1. an As dangling bond (backed by one As, one Ga and one In) with added O near the interface of Al2O3 on As-terminated In0.5Ga0.5As(001), 0.9 Å into the In0.5Ga0.5As from interface 1, the upper As-terminated (001) face of In0.5Ga0.5As against Al2O3: HISS (remark: one site in one model; one charge is only metastable; a lower structure may be missing; the passivant also bonds to other atoms; the same calculation in HSE06 missed its lab check) thermodynamic charge transition level ε(+1/0) referenced to the In0.5Ga0.5As valence band maximum -0.07 eV, thermodynamic charge transition level ε(+1/-1) referenced to the In0.5Ga0.5As valence band maximum -0.41 eV, thermodynamic charge transition level ε(0/-1) referenced to the In0.5Ga0.5As valence band maximum -0.75 eV